CaY3Ir8 (R3m), (0001) surface by DFT (r2SCAN) → r2SCAN energy change on adsorption of N2 without dissociation -0.43 eV